{"compound": "SnSrS₃(101)", "space_group": "#62", "system": "top layer S, then Sr, from the bulk band edges", "method": "DFT-HSE06", "ionization energy [eV]": 6.20}
{"compound": "wurtzite-derived MoZn₃N₄(010)", "system": "top layer Zn₂N₂, then ZnMoN, from the bulk band edges", "method": "DFT-HSE06", "ionization energy [eV]": 6.13}
{"compound": "monoclinic germanium arsenide(201̄)", "system": "top layer As, then 2 As, from the bulk band edges", "method": "DFT-HSE06", "ionization energy [eV]": 4.87}
{"compound": "Sb₃AsSe₆(001)", "space_group": "#11", "system": "top layer Se, then Sb and Se, from the bulk band edges", "method": "r2SCAN+rVV10", "ionization energy [eV]": 4.83}